One He atom in non-crystalline GeSe2 was studied in transition-state theory on r2SCAN+rVV10 (remark: not checked against measurements; a learned potential made the glass; uncertain by an order of magnitude or more; a real film may be far more permeable), where its log10 permeability in mol/(m s Pa) at 25 °C (dilute-gas limit, median of 5 cells) equals -18.3, its log10 permeability in mol/(m s Pa) at 200 °C (dilute-gas limit, median of 5 cells) equals -16.4 and its log10 permeability in mol/(m s Pa) at 400 °C (dilute-gas limit, median of 5 cells) equals -15.4. Within r²SCAN, P at the Mo(110)/Ti(0001) coincidence interface (one solute atom per 1.05 nm², matched at 15:14 surface cells, rotated by 0.4°, Ti strained by 1.4% and -0.6%) (remark: not checked against measurements; an idealized interface, with no sites tried inside the Ti; the partner has distorted) is found to have an energy change on moving the solute from a substitutional site in bulk Mo to the most stable segregation site of -2.78 eV.